First-principles data

| formula | space group | system | method | remark | result |
|---|---|---|---|---|---|
| reaction Al(acac)* → Al* + acac* on Al-terminated RuAl(100) | - | acac: acetylacetonate | rev-vdW-DF2 | this method missed its lab check | energy barrier for the surface reaction from the adsorbed initial state 1.29 eV |
| single H2 molecule in an interstitial position in amorphous In2O3 | - | mean over sites beside voids | r2SCAN | a learned potential made the glass; not checked against measurements | minimum energy barrier for one H2 hop to another site at charge 0 0.80 eV; lowest single-hop barrier for H2 dissociation into a metal-bound H and a hydroxyl in charge state 0 0.36 eV |
| H interstitial in amorphous In-Ga-O (In:Ga = 1:2) | - | number of atoms: 180, sample index: 2 | HISS | a learned potential made the glass; not checked against measurements | +1/-1 charge-state transition level measured downward from the CBM (each charge at its preferred site, non-hydride configurations excluded at -1) -0.43 eV; defect level +1/-1 below EC (positive = below the CBM), with each charge state at its minimum-energy site 0.02 eV |
| oxygen-vacancy–fluorine complex near the interface of an amorphous HfO2 film on amorphous InGaZnO4 | - | a-HfO2 side of interface 1, d = 1.9 Å | r2SCAN | one site in one model; includes a wider rearrangement of the stack; a lower structure may be missing; not checked against measurements | defect passivation energy, F2 molecule reference, mid-gap Fermi level of amorphous InGaZnO4 (negative = energy released) -2.78 eV; energy change on passivation from HF, evolving 1/2 H2, with the Fermi level at midgap of amorphous InGaZnO4 (exothermic < 0) 0.04 eV |
| NiSi | Pnma, no. 62 | randomly located nitrogen interstitial defects (N_i), c = 6.2/100 per lattice site, no phonons, direction-averaged | PBEsol + Kubo-Greenwood | not checked against measurements; a cell changed shape, which a film might not allow | residual (zero-temperature) resistivity 124 uOhm cm; concentration-normalised residual resistivity of the defects 20 μΩ cm per % of sites |
| clean copper (111) versus OH-terminated amorphous HfO2 (6.7 OH/nm²) | - | initial uptake of MoO2Cl2 after the inhibitor pyridine (100 Pa; a layer with a one-molecule gap in each cell wherever it stays), P_prec = 10 Pa | transition-state theory on r2SCAN+rVV10 (no better than guessing on published processes) | this method missed its lab check on sticking probabilities; first steps on ideal surfaces, not a film's selectivity; one patch of a glass that a learned potential made; the limits are for a further step that takes 1 s or no time; this approach missed its lab check on selectivity | lower limit of log10 of the uptake-rate ratio Cu(111)/HfO2 at 400 °C -3.3; lower limit of log10 of the uptake-rate ratio Cu(111)/HfO2 at 550 °C -5.7; upper limit of the log10 uptake-rate ratio Cu(111)/HfO2 at 400 °C 0.0; upper limit of the log10 uptake-rate ratio Cu(111)/HfO2 at 550 °C 0.0 |
| In-Ga-Zn oxide (amorphous, 2:3:1 metal atomic ratio) | - | Ga atom (neighbours O at 1.96, 1.97, 2.00 and 2.04 Å; H at 1.63 and 1.78 Å; nearest metal Ga at 2.93 Å; 1.63 Å from the defect) at an O vacancy holding two H (charge 0; as two H on metals; the missing O was bonded to 1 In and 2 Ga; nearest metals Ga at 1.8 Å, In at 2.1 Å, Ga at 2.5 Å, Zn at 3.3 Å and Ga at 3.4 Å) | LAK on r2SCAN geometries | such values missed their lab check; a learned potential made the glass | quadrupole interaction constant C_Q of the ⁷¹Ga nucleus -15.4 MHz; quadrupolar asymmetry parameter ηQ 0.66 |
| ZrB2 | P6/mmm | AlB2-type structure, in shear on (11-20) along [0001], other stresses relaxed | r2SCAN | past the first instability in r2SCAN | interatomic distance of the most elongated Zr-B neighbor pair at 24.5% applied shear strain 2.891 Å; interatomic distance of the most elongated Zr-B neighbor pair at 28% applied shear strain 2.950 Å; interatomic distance of the most elongated Zr-B neighbor pair at 31.5% applied shear strain 3.012 Å; interatomic distance of the most elongated Zr-B neighbor pair at 35% applied shear strain 3.075 Å |